## Mg2PN3 (Cmc21), +1% uniaxial strain along [001], other dimensions held
DFT (PBEsol) results
remark: without LO-TO splitting
highest-frequency Γ mode without LO–TO splitting: 979 cm^-1

## orthorhombic In3AlP3As (Pmm2, No. 25)
DD-RSH-CAM results
calculated minimum direct band gap: 1.580 eV

## orthorhombic InGaS2 (Pmn21, No. 31), -2.4% [010] uniaxial strain
DFT-LDA results
calculated minimum direct band gap: 1.814 eV

## cubic Ti6AlGaC2 (Fm-3m, No. 225)
PET-OMAD-S (machine-learned potential) results
VRH shear modulus G: 86.42 GPa
VRH Young's modulus: 217.0 GPa
maximum phonon frequency at Γ (simulation cell): 716.3 cm^-1
ΔE_mix vs. Pm-3m Ti3AlC and Pm-3m Ti3GaC: 0.890 meV/atom
Poisson's ratio ν_H in the Hill approximation: 0.256
longitudinal wave velocity of the polycrystalline aggregate: 7.394 km s⁻¹